First-principles data

A (010) slab of orthorhombic ordered K$_{0.6}$Na$_{0.4}$I in Immm, No. 71 (t$_{film}$ = 10.3 Å) was studied in HSE12s, where its electron affinity equals 1.62 eV.